{"formula": "AgNa2P", "sg": "No. 63", "case": "Ca substitutional on Na, on 1 of 16 sublattice sites", "xc": "r2SCAN", "calculated largest eigenvalue gap in the neighborhood of the Fermi level [eV]": 0.976, "calculated E_gap (HOMO-LUMO) [eV]": 0.000}
{"formula": "Cu2GdSi2", "sg": "No. 139", "case": "(100)-oriented surface, 5.9 Å thick", "xc": "r2SCAN", "net magnetic moment μ [μB per atom]": 1.51}
{"formula": "Cu4RhCa", "sg": "No. 216", "case": "neutral Cu-site vacancy, simulation box of 24 atoms", "xc": "HSE06", "density of states N(E) averaged over approximately E_F ± 0.4 eV [states/eV per atom]": 0.301}
{"formula": "K2MoO3S", "sg": "P-1", "case": "P substituting for S, 1 in 4", "xc": "HSE06", "cell parameter a [angstrom]": 6.232, "length of lattice vector b [angstrom]": 7.285, "cell parameter along the c axis [angstrom]": 7.801, "⟨d_NN⟩ at the dopant site [angstrom]": 2.337, "lattice volume change on a per-atom basis [%]": 0.830}
{"formula": "In3P2As", "sg": "No. 31", "case": "(100)-oriented surface, 8.4 Å thick", "xc": "r2SCAN+D4+SOC", "ionization potential (IP) [eV]": 5.35}
{"formula": "SnZn3Ca4", "sg": "No. 166", "xc": "HSE06", "density of states N(E) averaged over approximately E_F ± 0.2 eV [states/eV per atom]": 0.562}
{"formula": "Sn3SiGe4", "sg": "No. 38", "case": "neutral Ge on the Si site, 32-atom cell, chemical potentials of the pure elements", "xc": "MACE-MPA-0 (machine-learned potential)", "formation energy E_f [eV]": -0.15}
{"formula": "HgAuS", "sg": "No. 12", "xc": "SCAN+rVV10", "calculated band gap E_g [eV]": 0.84}
{"formula": "Al5P2As3", "sg": "C2", "case": "(100) surface, 17.7 Å film", "xc": "PBEsol", "calculated band gap E_g [eV]": 0.48}
{"formula": "IrNb14Ta", "sg": "No. 65", "case": "neutral Nb-site vacancy (site 3 of 6), 32-atom cell, chemical potentials of the pure elements", "xc": "PET-MAD-S 1.6 (machine-learned potential)", "formation energy E_f [eV]": 2.58}
{"formula": "VTi2ScO6", "sg": "No. 146", "case": "neutral Ti-site vacancy (site 1 of 2), simulation box of 40 atoms", "xc": "PBEsol", "density of states N(E) averaged over approximately E_F ± 0.4 eV [states/eV per atom]": 0.403, "spin polarization ratio near the Fermi energy [%]": 32.32, "M_tot per cell [Bohr magnetons]": 11.59, "largest local spin magnetic moment μ_spin [Bohr magnetons]": 1.817}
{"formula": "RhKSe2", "sg": "No. 164", "case": "(10-10)-oriented surface, 9.9 Å thick", "xc": "HSEsol", "electron affinity [eV]": 3.49}
{"formula": "MoV4", "case": "thin film exposing the (0001) face, film thickness ~9 Å, {111}-oriented with respect to the parent cubic axes, Nb in place of the outermost V", "xc": "HSEsol", "work function [eV]": 3.23}
{"formula": "Mg2Ir3Sb", "sg": "P-3m1", "case": "(10-10) surface, 7.7 Å film", "xc": "HISS", "work function [eV]": 4.25}
{"formula": "Sn3ZnRh4Sr2", "sg": "No. 115", "case": "Al substitutional on Sn (5-fold site), 16.7% Al doping", "xc": "optB86b-vdW", "density of states N(E) averaged over approximately E_F ± 0.4 eV [states/eV per atom]": 0.465}
{"formula": "CoV10", "sg": "No. 12", "case": "(100)-oriented surface, 10.4 Å thick", "xc": "MEAM (force field)", "surface energy [J/m^2]": 2.71}